DFT results

According to r2SCAN, BaRuRhP₂ [I4̄m2] has a plasma frequency of 3.50 eV, a rms Fermi velocity of 5.45 ×10⁵ m/s, a resistivity times mean free path of 23.4 ×10⁻¹⁶ Ω m², a lowest plasma frequency of 2.17 eV, a highest plasma frequency of 4.00 eV and a resistivity times mean free path along best axis of 17.9 ×10⁻¹⁶ Ω m².